First-principles data

GGA-PBEsol predicts that Cr substituting for Mn in Ca3Mn2O7 (space group Cmc21) (1 in 8) (remark: not the ground state; doubtful: the moment doesn't fit the electron count, so bands are partly filled on this k-mesh) has a total magnetization of the cell of 22.79 μB and a highest spin magnetic moment among all atomic sites of 2.470 μB.
GGA-PBEsol gives cadmium substituting for thallium (Cd_Tl) in AgTl2CrCl6 (space group C2/m) (substituted fraction x = 1/8) a total magnetization of the cell of 13 μB and a highest spin magnetic moment among all atomic sites of 2.937 μB.
GGA-PBEsol gives a neutral Se-on-Ga antisite in YGaSe2 (space group R-3m) (28-atom cell) a total magnetization of the cell of 2.958 μB and a highest spin magnetic moment among all atomic sites of 0.817 μB.
DD-PBE0 gives cobalt substituting for copper (Co_Cu) in chalcopyrite CuBS2 (substituted fraction x = 1/8) a total magnetization of the cell of 2 μB and a highest spin magnetic moment among all atomic sites of 1.737 μB.